Calculated properties

| Compound | Space group | Functional | Bulk modulus [GPa] |
|---|---|---|---|
| HfTa₂TiSi₂ | Pmc2₁, orthorhombic | DFT-PBEsol | 185 |
| Ca₂LaAg₂Ge₂ | R-3m, rhombohedral | DFT-PBEsol | 48 |
| Co4Cu | P-6m2 | DFT-PBEsol | 223 |
| Li₄SSe | P4/mmm, tetragonal | DFT-PBEsol | 39 |